{"formula": "gas-phase abstraction TiCpCl3 + GeH3 → TiCpCl2 + GeH3Cl", "xc": "ωB97M-V//ωB97X-D3(BJ)", "remark": "this method missed its lab check on activation energies", "activation enthalpy ΔH‡ at 298 K for the doublet pathway from isolated reactants [kJ/mol]": 6.2}
{"formula": "InGaZnO4", "sg": "P2/m", "case": "Si on Ga's site next to interstitial F, with its cations ordered, net spin 1 μB at charge +1 and 0 μB at charge 0, in a metastable form at charge 0", "xc": "DFT (r2SCAN)", "remark": "the same atoms are lower as another defect; one vibration describes it poorly; one charge would lose its carrier to a band; from an extrapolated curve; such values missed their lab check", "Huang–Rhys factor for lattice relaxation after the charge-state change 0 → +1, evaluated in charge state +1": 23}
{"formula": "wurtzite CdS", "sg": "P63mc", "case": "Bi_S defect", "xc": "DD-RSH-CAM", "nearest-neighbor Bi-S distance (charge state +3) [angstrom]": 2.75, "Bi off-site displacement, q = +3 [angstrom]": 2.26, "nearest-neighbor Bi-Cd distance (charge state +1) [angstrom]": 2.86, "Bi off-site displacement, q = +1 [angstrom]": 0.09, "nearest-neighbor Bi-Cd distance (charge state 0) [angstrom]": 2.79, "Bi off-site displacement, q = 0 [angstrom]": 0.08}
{"formula": "a-InGaZnO (In:Ga:Zn = 5:1:3)", "case": "Ga atom (neighbours O at 1.81, 1.82 and 1.85 Å; H at 1.65 Å; nearest metal Zn at 3.07 Å; 1.65 Å from the defect) at an O vacancy holding one H (charge +1; as H on metal; the missing O was bonded to 1 In, 1 Ga and 1 Zn; nearest metals Ga at 1.7 Å, Zn at 1.8 Å, In at 2.3 Å, Zn at 3.4 Å and In at 3.5 Å)", "xc": "LAK ΔSCF on r2SCAN geometries", "remark": "not checked against measurements; a learned potential made the glass; without the cell's charged background, about 0.2 eV higher per unit of positive charge", "ΔBE(Ga 2p) relative to the Ga mean in the defect-free film [eV]": 0.25}
{"formula": "the gas-phase dissociation S(OH)(OtBu) → S(OtBu) + OH", "xc": "CCSD(T)//ωB97X-D3(BJ)", "remark": "not checked against measurements", "bond dissociation energy at 0 K [eV]": 3.08}
{"formula": "homogeneous gas-phase protolytic reaction between BBr3 and CH3C(O)OH producing BBr2OC(CH3)(O) and HBr", "xc": "ωB97M-V//ωB97X-D3(BJ)", "Eckart-barrier tunneling enhancement factor at the highest saddle point at 100 °C": 1, "Eckart-barrier tunneling enhancement factor at the highest saddle point at 200 °C": 1, "Eckart-barrier tunneling enhancement factor at the highest saddle point at 300 °C": 1, "Eckart-barrier tunneling enhancement factor at the highest saddle point at 400 °C": 1}
{"formula": "beta-ZrF4 (-111)", "case": "reaction Zr* + 4 F* + 4 HCOOH(g) → Zr vacancy + Zr(HCOO)4(g) + 4 HF(g) at a top Zr atom (originally bonded to 6 F), 1.80 nm² slab cell", "xc": "RPBE//r2SCAN+rVV10", "remark": "r2SCAN+rVV10 missed its lab check on which materials etch", "overall reaction energy, normalized per atom removed [eV]": 2.37}
{"formula": "the aqueous cleavage of the Sn-N bond of SnF3-NHSn(OH)3 (a cluster model of the oxidised surface of a nitride of Sn) by HF", "case": "3 further explicit waters, etchant at 1 mol/L, a path on which the metal first binds the new group", "xc": "ωB97M-V/SMD//B3LYP-D4", "remark": "this method missed its lab check; no saddle was found, so a constrained structure stands in for it; includes the metal's uptake of water; the metal may hold too few waters; forms with a further bridge, which can be much lower, were left out", "electronic energy of the tin–nitrogen bond cleavage transition state (TS2) referenced to the infinitely separated reactants [kJ/mol]": -174.8}
{"formula": "S on Se's site beside a vacancy of Se across the layer in free-standing monolayer 2H-WSe2", "xc": "rev-vdW-DF2", "remark": "not checked against measurements", "Eb (energy released on pairing) for neutral defects [eV]": 0.07}
{"formula": "CH3CCHC adsorbate on Ir(100)", "xc": "r2SCAN+rVV10//rev-vdW-DF2", "remark": "the same calculation in rev-vdW-DF2 missed its lab check", "formation energy with CH4(g) and H2(g) as reference states [eV]": 3.26}
{"formula": "ordered Mg0.125Zn0.875Se", "sg": "F-43m", "case": "Pb_Zn defect, ordered compound, not a random alloy, Wyckoff site 4b, 4 × Se at d_avg = 2.47 Å", "xc": "r2SCAN with HSE06 band edges", "remark": "a further charge may be stable", "q_max (stable charge states) [e]": 2, "lower limit of the stable charge states [e]": 0.00}
{"formula": "adatom on Ni(111)", "case": "reaction Ni* + CO(g) → Ni(CO)(g) at the added Ni atom (originally bonded to 3 Ni), 1.30 nm² slab cell", "xc": "r2SCAN+rVV10", "remark": "not checked against measurements", "overall reaction energy, normalized per atom removed [eV]": 1.41}
{"formula": "gaseous Se(iPr)", "case": "name: isopropylselenium", "xc": "binary-encounter-Bethe (BEB) theory on G0W0 levels//ωB97X-D3(BJ)", "remark": "not checked against measurements", "electron impact energy at maximum σ_ion [eV]": 66}
{"formula": "the reaction Ru(cymene)(chd)* + O* → Ru(cyclo[C(C(CH3)2)CHCHC(CH3)CHCH])(chd)* + OH* on Ru(10-11)", "case": "chd: 1,3-cyclohexadiene, cymene: p-cymene", "xc": "harmonic transition-state theory on rev-vdW-DF2", "remark": "this method missed its lab check on barriers; an adsorbate's ring lies on the surface, and has nearly left its metal", "log10 of the backward rate constant in site⁻¹ s⁻¹ at 300 °C and unit coverages": -24.9}
{"formula": "reaction of SiH(SiH3)F-SiH3 (a silicon cluster model) with H3O⁺ in water that hydrolyzes the Si–Si bond", "case": "3 additional explicit waters, etchant concentration 1 mol/L, direct mechanism with no adduct formation, alternative to the lowest-energy path located", "xc": "LC-ωPBE-D3(BJ)/SMD//B3LYP-D4", "remark": "this method missed its lab check; probably too high, as the hydronium must stay beside the bond", "overall free-energy barrier ΔG‡ (25 °C, largest climb from the reactants or any earlier minimum) [kJ/mol]": 172.4}
{"formula": "beta-Si3N4", "sg": "P63/m", "case": "Al on Si's site next to Si on N's site, charge +1, spin 1/2, on the N site with 3 Si at a mean 1.73 Å, about C1 symmetry", "xc": "PBEsol on HSE06 geometries", "remark": "this charge is never the stable one", "net unpaired spin on all aluminum atoms combined [electrons]": 0.09, "net unpaired spin on all nitrogen atoms combined [electrons]": 0.35, "net unpaired spin on all silicon atoms combined [electrons]": 0.56}
{"formula": "H transfer from adsorbed SiH3CH3 to the surface, leaving adsorbed SiH2CH3, on Si-terminated C54-TiSi2(111) already bearing 10.3 CH3 per square nanometer", "case": "slab cell with a surface area of 1.36 nm²", "xc": "harmonic transition-state theory on optB88-vdW//rev-vdW-DF2", "remark": "the same calculation in rev-vdW-DF2 missed its lab check on clean surfaces' barriers; the surface itself rearranges; the layer rearranges into a lower form than its reference; the layer has a lower arrangement that the search missed; the barrier may be too high, as the path starts above the reactants' lowest state; counts from the reactant's rearranged layer; may include a further rebuilding of the surface", "log10(k1/s⁻¹), forward step, T = 200 °C": -14.9, "log10(k1/s⁻¹), forward step, T = 300 °C": -10.5, "log10(k1/s⁻¹), forward step, T = 400 °C": -7.3}
{"formula": "indium gallium oxide (amorphous, 1 In per 2 Ga)", "case": "O atom (bonded to 2 In and 2 Ga; 3.28 Å from the defect) at interstitial H (charge +1; as a hydroxyl; nearest metals Ga at 2.5 Å, In at 2.6 Å, Ga at 2.7 Å, Ga at 2.8 Å and In at 3.2 Å)", "xc": "LAK on r2SCAN geometries", "remark": "such values missed their lab check; a learned potential made the glass", "¹⁷O quadrupolar coupling constant C_Q [MHz]": 3.04}
{"formula": "Pt", "sg": "Fm-3m", "case": "suspended (111)-oriented film, 0.68 nm in thickness,, 3-atomic-layer slab, ordered H adsorption on the top side at a coverage of 7.5 × 10¹⁴ atoms/cm², conduction along [10-1] at 300 K", "xc": "DFT-PBEsol", "remark": "not checked against measurements", "ballistic conductance per width G/W at -0.2 eV relative to the Fermi level [G₀/nm]": 12.9, "ballistic conductance per width G/W at -0.1 eV relative to the Fermi level [G₀/nm]": 13.3, "ballistic conductance per width G/W at +0.1 eV relative to the Fermi level [G₀/nm]": 12.9, "ballistic conductance per width G/W at +0.2 eV relative to the Fermi level [G₀/nm]": 11.9}
{"formula": "near-interface N vacancy in SiO2/GaN(1-100)", "case": "d = 1.7 Å from interface 1 into GaN, NN: 4 Ga", "xc": "TASK", "remark": "one site in one model; shallow levels aren't counted; the defect moves or rebonds away from this site", "charge state with the lowest formation energy at every Fermi level in the GaN gap [e]": 1}
{"formula": "indium gallium oxide (amorphous, 2 In per 1 Ga)", "case": "In atom (bonded to 5 O; to 6 O without the defect; 2.90 Å from the defect) at an O vacancy holding one H (charge -1; as H on metal; the missing O was bonded to 1 In and 2 Ga; nearest metals Ga at 1.7 Å, Ga at 1.9 Å, In at 1.9 Å, In at 3.2 Å and In at 3.3 Å)", "xc": "HSE06 on r2SCAN geometries", "remark": "such values missed their lab check, which had only other elements; a learned potential made the glass; it may ionize in a larger cell; metals trap two of the electrons, and in HSE06 such forms are almost never as stable as charge +1; the sign means little, as η is near 1", "C_Q(¹¹⁵In) [MHz]": 239}
{"formula": "(110) face of bare molybdenum", "case": "ordered monolayer of the carboxylic acid C12H22O2 (R-COOH → RCOO* + ½ H2, R = undec-10-enyl), packing density 4.09 molecules/nm², 2 per supercell", "xc": "rev-vdW-DF2", "remark": "this kind of calculation missed its lab check; such changes were mostly too negative; a carboxylate has bent over, and binds through its carbon too", "ΔWF upon coating [eV]": -0.53}
{"formula": "ordered In0.25Al0.75P", "sg": "P-43m", "case": "Mn_Al defect, atomically ordered alloy", "xc": "hybrid DFT (HSE06)", "remark": "less sure for a partly filled d or f shell; the host's gap may be too narrow; this method missed its lab check", "trap level Et − Ev (+/0) [eV]": 0.20, "trap depth Ec − Et (+/0) [eV]": 2.21, "trap level Et − Ev (0/−) [eV]": 0.54, "trap depth Ec − Et (0/−) [eV]": 1.87}
{"formula": "regular As-As bond with added H and OH near the interface of Al2O3 on As-terminated In0.5Ga0.5As(001)", "case": "1.2 Å deep in In0.5Ga0.5As, interface 1, top As-terminated In0.5Ga0.5As(001)/Al2O3 interface", "xc": "hybrid DFT (HSE06)", "remark": "one site in one model; a lower structure may be missing; includes a wider rearrangement of the stack; not checked against measurements", "binding energy (positive if bound) relative to a free H atom and a free OH radical (charge 0 before and after) [eV]": 6.37, "binding energy (positive if bound) relative to a free H atom and a free OH radical (Fermi level at the VBM of In0.5Ga0.5As) [eV]": 6.37, "binding energy (positive if bound) relative to a free H atom and a free OH radical (Fermi level at mid-gap of In0.5Ga0.5As) [eV]": 6.37, "binding energy (positive if bound) relative to a free H atom and a free OH radical (Fermi level at the CBM of In0.5Ga0.5As) [eV]": 6.37}
{"formula": "restructured bare (001) surface of monoclinic HfO2 following uptake of 8.5 HBr per nm²", "case": "reaction HBr(g) → HBr(surface, split or whole), 1.05 nm² slab cell", "xc": "rev-vdW-DF2//r2SCAN+rVV10", "remark": "not checked against measurements; a rebuilt layer, which a real surface needn't reach", "interval-averaged reaction energy (coverage from 5.7/nm² to the current coverage) [eV]": -0.74}
{"formula": "monoclinic ZrO2", "case": "O_i–Ti_Zr center, charge +1, spin 1/2, about C1 symmetry, nucleus: Zr with 8 O at 2.10 to 2.37 Å, 2.2 Å from the atom with the most spin", "xc": "PBEsol on HSE06 geometries", "quadrupolar coupling constant of ⁹¹Zr [MHz]": -36.9, "local spin population from Voronoi analysis [electrons]": -0.010}
{"formula": "diamond cubic Si", "case": "S_Si–C_Si center, net spin moment: 1 μB for charge +1, 0 μB for charge 0", "xc": "DD-r2SCAN", "remark": "from an extrapolated curve; such barriers missed their lab check, and real ones can be far lower", "classical thermal barrier for hole capture from the 1D configuration-coordinate model, starting charge state 0 [eV]": 0.34}
{"formula": "gas-phase dissociative electron attachment e⁻ + Se(tBu)2 → Se(tBu)⁻ + tBu", "xc": "r2SCAN-D4//ωB97X-D3(BJ)", "remark": "not checked against measurements", "thermochemical threshold at 0 K [eV]": 0.24}
{"formula": "initially clean HfN(100) after adsorption of 7.4 F atoms per nm²", "case": "removal of one surface atom as NF3(g), 0.81 nm² slab cell", "xc": "r2SCAN+rVV10", "remark": "not checked against measurements; an upper bound; r2SCAN+rVV10's magnetism here may be an artefact", "minimum removal energy over the sites sampled, any ligands coming from the surface [eV]": 17.72}
{"formula": "hexagonal La2O3", "case": "O_i–O_i center, charge -2, at a 6-fold site of O, C1 symmetry, local vibrational mode: the highest of 6, mainly a stretch of O-O", "xc": "PBEsol at r2SCAN's lattice", "remark": "its lab check passed, but had no case like this", "ω_harm (70-site cell, 1 k-point) [cm-1]": 893}
{"formula": "(110) face of bare niobium", "case": "ordered monolayer of the carboxylic acid C9H18O2 (R-COOH → RCOO* + ½ H2, R = octyl), packing density 4.34 molecules/nm², 1 per supercell", "xc": "rev-vdW-DF2", "remark": "this kind of calculation missed its lab check; such changes were mostly too negative; a carboxylate has bent over, and binds through its carbon too", "ΔWF upon coating [eV]": -1.23}
{"formula": "Si2H6* → SiH3SiH2* + H* on Si/Ti-terminated Ti5Si3(0001)", "xc": "rev-vdW-DF2", "remark": "this method missed its lab check; the program warned about an electronic state; the barrier may be too low, as DFT didn't follow the whole path; it probably has a faster way to split", "energy barrier for the surface reaction from the adsorbed initial state [eV]": 0.27, "saddle-point energy with respect to the gaseous reactant [eV]": -2.26}